First-principles data

magnesium iodide (MgI2), free-standing 2D crystal; AM05; electron affinity 2.7 eV